DFT results

Within LC-ωPBE, a near-interface Ga dangling bond with three N back-bonds at HfO2/GaN(0001) (0.7 Å into the GaN from interface 1, the Ga face, (0001), of GaN against HfO2, total charge 0, reaction: Ga• + NH3 → Ga-NH2 + H) (remark: one path at one site in one model; the released atom ends up bonded, not free; the path may cross electronic states; an end point may not be fully relaxed; may include a change elsewhere in the stack; more than one step, with one saddle converged; not checked against measurements) is found to have an energy of the transition state relative to the neutral dangling bond alone and NH3 in the gas of 0.95 eV.